Simulation summary

Ca-Zr co-doped wurtzite GaN with 16.7% Ca and 16.7% Zr on the cation sites, (0001) layer, -2% biaxial strain, one quasi-random Ga32Ca8Zr8N48 structure, lowest polarization-inversion path found with no constraint on the path, 48 formula units | r2SCAN+rVV10 | transition-state volume per cation: 25.77 Å3 | saddle-point c/a ratio: 1.674 | computed band gap (at the transition state): 1.81 eV
zinc blende ZnO with Na on 16.7% of the cation sites and Y on 16.7% of the cation sites, stress-free, one quasi-random Zn32Na8Y8O48 cell | r2SCAN+rVV10 | cell volume per cation: 25.96 Å3
Be-substituted wurtzite ZnO (8.33% cation-site substitution), ε = -1% (biaxial), (0001) film, Zn44Be4O48 SQS supercell, collective wurtzite-to-wurtzite inversion via the layered-hexagonal geometry | r2SCAN+rVV10 | transition-state volume per cation: 21.68 Å3 | saddle-point c/a ratio: 1.607 | computed band gap (at the transition state): 1.58 eV